* cristobalite-type BPO₄: r²SCAN, for one domain at 0 K magnitude of the longitudinal piezoelectric coefficient d33 along c 0.0 pC/N